Calculated properties

With PBE, we obtain for the (112̄0) surface plane of Cs₂PdC₂ in P3̄m1 (11.5 Å thick film) an avg. NN distance rNN of 2.164 Å, a geometric slab thickness excluding atomic radii of 8.900 Å and a minimum nearest-neighbour distance of 1.272 Å.